DFT results

formula & case & theory & remark & result \\
\hline
model SiOCH: methylated a-SiO$_2$, 2.8 Si-CH$_3$ nm⁻², 1.4 OH nm⁻² & reaction O-H* + Ru(EtCp)(dmpd) → O-Ru(dmpd)* + EtCpH (Ru(EtCp)(dmpd) = (2,4-dimethylpentadienyl)(ethylcyclopentadienyl)ruthenium), 1.45 nm² supercell & HSE06-D3(BJ)//r2SCAN+rVV10 & r2SCAN+rVV10 missed its lab check on barriers; one patch of a glass that a learned potential made; the slab may have a lower form & reaction barrier from the adsorbed state 2.02 eV; E$_{TS}$ relative to the separated reactants 0.98 eV \\
Si(100)(2×1) with two Cl atoms per dimer (one on each Si) & etch step (*Si)2CCl2 + HCl(g) → (*Si)CHCl2 + *SiCl (HCl breaking the C-Si back bond; once the site has reacted with 1 Cl2; C in place of the reacting Si atom), 1.18 nm² surface cell & RPBE//r2SCAN+rVV10 & r2SCAN+rVV10 missed its lab check on barriers; a lower path may exist; includes the strain of a crowded layer & activation energy E$_a$ with respect to the adsorbed reactant state 2.73 eV; TS energy relative to isolated reactants 2.80 eV; E$_a$ (reverse) 2.48 eV; effective barrier (largest energy rise from an earlier to a later state along the pathway) 2.80 eV \\